Calculations on GeSb2Se4 in I-4m2 (at 8 GPa) with DFT-PBEsol yield a lattice parameter along the a axis of 5.463 Å, a c-axis length of 10.68 Å, a density of 6.588 g cm⁻³, a mean NN distance of 2.680 Å, a shortest Sb–X distance (X in the first shell) of 2.730 Å and a maximum first-shell Sb–neighbour separation r_max of 2.841 Å. With DFT-PBEsol, we obtain for Mg2InGa3O8 in R-3m (-1.6% biaxial strain in the (0001) plane) a lattice parameter along the a axis of 5.880 Å, a c-axis length of 15.15 Å, a density of 5.497 g cm⁻³, a mean NN distance of 1.987 Å, a shortest Ga–X distance (X in the first shell) of 1.989 Å and a maximum first-shell Ga–neighbour separation r_max of 2.032 Å. Calculations on Ge3Si3N8 in R3 (biaxial ε_∥ = -2.4%, (0001) plane) with DFT-PBE yield a lattice parameter along the a axis of 9.210 Å, a c-axis length of 5.868 Å, a density of 4.787 g cm⁻³, a mean NN distance of 1.754 Å, a shortest Si–X distance (X in the first shell) of 1.727 Å and a maximum first-shell Si–neighbour separation r_max of 1.765 Å. Calculations on HfWO4 in P21/c (-1% uniaxial strain along [010]) with DFT (LDA) yield a lattice parameter along the a axis of 5.686 Å, a unit cell dimension b of 4.758 Å, a c-axis length of 5.728 Å, a density of 10.21 g cm⁻³, a mean NN distance of 1.995 Å and a shortest Hf–X distance (X in the first shell) of 2.033 Å.